DFT results

Cu4TeSeS2 (P1) by SOGGA (remark: doubtful: it includes the strain energy of another functional's geometry) → energy of mixing from Cu2TeS and Cu2SeS in the Cmc21 structure -0.367 meV/atom